Simulation summary

Within PBE0-D3(BJ)//ωB97X-D3(BJ), gaseous Hf(MeCp)Me (name: methyl(methylcyclopentadienyl)hafnium) (remark: not checked against measurements) is found to have a vertical ionisation energy (VIE) of 6.25 eV, an adiabatic ionization potential of 5.78 eV, an EA_vert of 0.35 eV, an adiabatic electron affinity EA_ad of 0.40 eV and an E(neutral) − E(anion) at the anion's equilibrium geometry of 0.39 eV.